{"compound": "MoW2O9", "space_group": "Cmmm", "method": "PET-OMat-S (machine-learned potential)", "VRH shear modulus G [GPa]": 107.2, "E_VRH [GPa]": 264.2}